Calculated properties

an O vacancy near the interface of amorphous Al2O3 on β-Ga2O3(-201), 3.7 Å into the amorphous Al2O3 from interface 1, at a site bonded to 3 Al | TASK (remark: one site in one model; a metastable level in HSE06; the same calculation in HSE06 missed its lab check) | transition level above valence band of β-Ga2O3 (+1/0) 3.66 eV
Ga vacancy with added H near the interface of amorphous SiO2 on β-Ga2O3(-201), depth 2.5 Å in β-Ga2O3 (from interface 1) | HISS (remark: one site in one model; includes a wider rearrangement of the stack; the same calculation in HSE06 missed its lab check) | transition level above valence band of β-Ga2O3 (+2/+1) 1.93 eV | transition level above valence band of β-Ga2O3 (+1/0) 1.99 eV | transition level above valence band of β-Ga2O3 (0/-2) 2.94 eV